Computed values

Task: estimate the HSE06 on r2SCAN geometries result for a Ga atom (bonded to 4 O; 3.83 Å from the defect) at an O vacancy holding one H (charge -1; as H on metal; the missing O was bonded to 2 In and 1 Ga; nearest metals Ga at 1.8 Å, In at 2.2 Å, Zn at 2.7 Å, Ga at 3.0 Å and In at 3.2 Å) in low-density amorphous InGaZnO4 (4.75 g/cm³) (remark: such values missed their lab check; a learned potential made the glass; it may ionize in a larger cell; metals trap two of the electrons, and in HSE06 such forms are almost never as stable as charge +1).
Answer: C_Q(⁷¹Ga) -10.4 MHz

Task: estimate the LAK on r2SCAN geometries result for a Ga atom (bonded to 4 O; 3.38 Å from the defect) at an O vacancy holding one H (charge +1; as H on metal; the missing O was bonded to 3 Ga; nearest metals Ga at 1.7 Å, Ga at 1.9 Å, Ga at 2.5 Å, Ga at 3.1 Å and Ga at 3.5 Å) in Ga2O3 with an amorphous structure (remark: such values missed their lab check; a learned potential made the glass; the sign means little, as η is near 1).
Answer: C_Q(⁷¹Ga) -11.7 MHz